DFT results

Q: What does r²SCAN give for migration of the I interstitial in titanium disilicide (TiSi₂) (Cmcm) (host Si pushed off its site and replaced by I in the relaxed initial state) (remark: not checked against measurements; the lowest interstitial has a host atom off its site, which may take a high barrier to reach; the small cell strains the interstitial, raising its energy; the small cell strains the saddle, raising its energy; a lower path may have been missed; reaching this path from the most stable site may cost more)?
A: The migration energy E_m within the (010) plane excluding ZPE is 2.34 eV and the zero-point-corrected activation energy for migration in the (010) plane is 2.33 eV.